Sb2Te3 in P-3m1, uniaxial strain ∥ [1-100]: +1% by r²SCAN+D3(BJ) → energy relative to the unstrained cell 0.569 meV/atom, uniaxial stress, positive in tension 0.568 GPa
BaNiO3 in Pm-3m by HSE12s → computed band gap 0.00 eV
ZnSnBi2 in Pmmn, uniaxial strain ∥ [001]: +1% by PBEsol → density of states within about 0.2 eV of the Fermi level 0.471 states/eV per atom, energy relative to the unstrained cell 0.321 meV/atom, uniaxial stress, positive in tension 0.307 GPa
Cd2Zn5S5Se2 in R3m by PET-OMat-S (machine-learned potential) → bulk modulus 59 GPa
Ba3Nb2HfO9 in P-3m1 by SevenNet-0 (machine-learned potential) → bulk modulus 156 GPa
TlGaF6 in R-3, at the lattice parameters of InGaF6 by SevenNet-l3i5 (machine-learned potential) → shear modulus (Hill average) 24.53 GPa, Young's modulus (Hill average) 58.53 GPa, elastic constant C11 57.11 GPa, elastic constant C12 -0.31 GPa, elastic constant C13 31.78 GPa, elastic constant C33 78.13 GPa
C8H28F6N2O4V2 in P-1, at 2 gigapascals by DD-r²SCANH → computed band gap 8.07 eV
V3Ru2Fe2 in C2/m, all spins aligned parallel by HISS → largest spin moment on one atom 3.005 μB
TaFeNi2 in I4/mmm by PBEsol → energy of formation -0.25 eV per atom
Si3CO8 in C2 by PBEsol → shear modulus (Hill average) 24.75 GPa, Young's modulus (Hill average) 65.04 GPa, Poisson's ratio (Hill average) 0.314, longitudinal speed of sound in a polycrystal 6.447 km/s, transverse speed of sound in a polycrystal 3.359 km/s
α-TiPt, uniaxial strain ∥ [010]: +4.5% by WC → density of states within about 0.2 eV of the Fermi level 1.240 states/eV per atom, mean Fermi velocity 2.671 10⁵ m/s, uniaxial stress, positive in tension 10.05 GPa
FeCuGa2 in P4/mmm by LDA → computed band gap 0.00 eV
V3Mo4 in I4/mmm, biaxially strained by -0.75% in the (110) plane by PET-OMAD-S (machine-learned potential) → energy relative to the unstrained cell 1.298 meV/atom, mean in-plane stress, positive in tension -2.022 GPa
B2 CoAl in Pm-3m by PET-OMat-S (machine-learned potential) → volume 11.6 Å³ per atom
TaMo in Fd-3m, at the lattice parameters of WMo by r²SCAN+SOC (remark: doubtful) → mean Fermi velocity 7.177 10⁵ m/s
Cs2LaYO4 in P2/m by optB88-vdW → mean electron mass 0.49 electron masses
In3PAs2 in Imm2, -0.8% biaxial strain in the (001) plane by PET-OMAD-S+D3(BJ) (machine-learned potential) → energy relative to the unstrained cell 0.788 meV/atom, mean in-plane stress, positive in tension -0.604 GPa
Li8SnPbO8 in Amm2 by PET-OMAD-S+D3(BJ) (machine-learned potential) → volume 10.2 Å³ per atom
Ca3WO6 in Fm-3m by PBEsol (remark: doubtful) → hole mass (harmonic mean over directions) 1.481 m_e
rutile SnO2 by PBEsol → lowest optical phonon at the zone centre (negative if imaginary) 103.0 cm⁻¹
PuRu3B2 in P6/mmm by r²SCAN → volume 13.1 Å³ per atom
ScZr2Ag3Al3 in Amm2 by PBEsol → energy of formation -0.33 eV per atom
PdFeOTe in Pmmn, all spins aligned parallel by HSE06 → computed band gap 0.00 eV
Hf3CoO in Cmcm by r²SCAN+rVV10 (remark: doubtful: it includes the strain energy of another functional's geometry) → energy of formation -1.35 eV per atom